Simulation summary

β-Si3N4, nearest-neighbor Mg(Si)–V(N) pair, charge 0, spin 1/2, on the N site with 3 Si at a mean 1.73 Å, about Cs symmetry, nucleus: N with 3 Si at 1.69 to 1.77 Å, 4.64 Å from the atom with the most spin by PBEsol on HSE06 geometries (remark: this charge is never the stable one) → isotropic ¹⁴N hyperfine coupling a 14.0 MHz, axial ¹⁴N hyperfine coupling b (A∥ = a + 2b) 2.45 MHz, quadrupole coupling eQVzz/h of ¹⁴N -1.85 MHz, net spin on the atom (in its Voronoi cell) 0.050 electrons
orthorhombic Si2N2O (Cmc21, #36), P(Si), charge 0, spin 1/2, about C1 symmetry, nucleus: N with 2 Si at 1.71 Å and 1 P at 1.81 Å, 1.81 Å from the atom with the most spin by DD-PBE0 on HSE06 geometries (remark: this charge is never the stable one) → isotropic ¹⁴N hyperfine coupling a 81.4 MHz, axial ¹⁴N hyperfine coupling b (A∥ = a + 2b) 10.1 MHz, quadrupole coupling eQVzz/h of ¹⁴N -2.57 MHz, net spin on the atom (in its Voronoi cell) 0.211 electrons
wurtzite AlN (P63mc), interstitial N, charge +2, spin 1/2, about C1 symmetry, nucleus: N with 4 Al at 1.82 to 1.91 Å, 3.64 Å from the atom with the most spin by PBEsol on HSE06 geometries → isotropic ¹⁴N hyperfine coupling a 5.31 MHz, axial ¹⁴N hyperfine coupling b (A∥ = a + 2b) 1.83 MHz, quadrupole coupling eQVzz/h of ¹⁴N -0.40 MHz, net spin on the atom (in its Voronoi cell) 0.034 electrons
monoclinic HfO2 (P21/c, #14), nearest-neighbor C(O)–N(O) pair, charge 0, spin 1/2, on the O site with 4 Hf at a mean 2.20 Å and the O site with 3 Hf at a mean 2.08 Å, about C1 symmetry, nucleus: N with 1 C at 1.46 Å and 4 Hf at 2.09 to 2.55 Å, part of the defect, 1.46 Å from the atom with the most spin by HSE06 hybrid DFT (remark: this charge is never the stable one) → isotropic ¹⁴N hyperfine coupling a 3.10 MHz, axial ¹⁴N hyperfine coupling b (A∥ = a + 2b) 7.69 MHz, quadrupole coupling eQVzz/h of ¹⁴N 2.67 MHz, field-gradient asymmetry η 0.61, net spin on the atom (in its Voronoi cell) 0.156 electrons, net s spin on the atom (in its PAW sphere) 0.003 electrons
BN (F-43m), interstitial B, charge 0, spin 1/2, about C2v symmetry, nucleus: N with 3 B at 1.28 to 1.43 Å, with the most spin by HSE06 hybrid DFT → isotropic ¹⁴N hyperfine coupling a 20.0 MHz, axial ¹⁴N hyperfine coupling b (A∥ = a + 2b) 28.7 MHz, quadrupole coupling eQVzz/h of ¹⁴N -2.60 MHz, field-gradient asymmetry η 0.38, net spin on the atom (in its Voronoi cell) 0.472 electrons, net s spin on the atom (in its PAW sphere) 0.013 electrons
4H-SiC (P63mc), interstitial N next to interstitial N, 4H polytype, charge -1, spin 1/2, about C1 symmetry, nucleus: N with 1 C at 1.40 Å and 2 Si at 1.68 to 1.76 Å, part of the defect, 2.17 Å from the atom with the most spin by HSE06 hybrid DFT (remark: this charge is never the stable one) → isotropic ¹⁴N hyperfine coupling a 2.32 MHz, axial ¹⁴N hyperfine coupling b (A∥ = a + 2b) 3.64 MHz, quadrupole coupling eQVzz/h of ¹⁴N 2.35 MHz, field-gradient asymmetry η 0.82, net spin on the atom (in its Voronoi cell) 0.067 electrons, net s spin on the atom (in its PAW sphere) 0.002 electrons
monoclinic ZrO2 (P21/c), N on O's site, charge 0, spin 1/2, on the O site with 3 Zr at a mean 2.09 Å, about C1 symmetry, nucleus: N with 3 Zr at 2.12 to 2.20 Å, part of the defect and with the most spin by HSE06 hybrid DFT (remark: this charge is never the stable one) → isotropic ¹⁴N hyperfine coupling a 15.6 MHz, axial ¹⁴N hyperfine coupling b (A∥ = a + 2b) 35.9 MHz, quadrupole coupling eQVzz/h of ¹⁴N 6.58 MHz, field-gradient asymmetry η 0.06, net spin on the atom (in its Voronoi cell) 0.851 electrons, net s spin on the atom (in its PAW sphere) 0.016 electrons
α-Al2O3 (R-3c), N on O's site, charge +2, spin 1/2, about C1 symmetry, nucleus: N with 1 O at 1.44 Å and 3 Al at 1.96 to 2.11 Å, part of the defect and with the most spin by HSE06 hybrid DFT → isotropic ¹⁴N hyperfine coupling a 31.1 MHz, axial ¹⁴N hyperfine coupling b (A∥ = a + 2b) 39.4 MHz, quadrupole coupling eQVzz/h of ¹⁴N -7.69 MHz, field-gradient asymmetry η 0.54, net spin on the atom (in its Voronoi cell) 0.730 electrons, net s spin on the atom (in its PAW sphere) 0.021 electrons
rock-salt MgO, nearest-neighbor N(O)–V(Mg) pair, charge -2, spin 1/2, about C4v symmetry, nucleus: N with 5 Mg at 2.09 to 2.10 Å, part of the defect and with the most spin by PBEsol on HSE06 geometries → isotropic ¹⁴N hyperfine coupling a 20.1 MHz, axial ¹⁴N hyperfine coupling b (A∥ = a + 2b) 34.6 MHz, quadrupole coupling eQVzz/h of ¹⁴N 6.29 MHz, net spin on the atom (in its Voronoi cell) 0.789 electrons
zinc-blende GaAs, N(i), charge 0, spin 1/2, about C2v symmetry, nucleus: N with 1 As at 1.78 Å and 2 Ga at 1.91 to 1.92 Å, part of the defect, 1.78 Å from the atom with the most spin by PBEsol on HSE06 geometries → isotropic ¹⁴N hyperfine coupling a 1.73 MHz, axial ¹⁴N hyperfine coupling b (A∥ = a + 2b) 3.54 MHz, quadrupole coupling eQVzz/h of ¹⁴N -3.99 MHz, net spin on the atom (in its Voronoi cell) 0.065 electrons
wurtzite GaN, N(Ga), charge +1, spin 1/2, about C3v symmetry, nucleus: N with 1 N at 1.45 Å and 3 Ga at 2.04 to 2.14 Å, 1.45 Å from the atom with the most spin, mean of 3 alike by r2SCAN on HSE06 geometries (remark: in a test radical the isotropic part was over 25% off the all-electron value) → isotropic ¹⁴N hyperfine coupling a 4.21 MHz, axial ¹⁴N hyperfine coupling b (A∥ = a + 2b) 3.21 MHz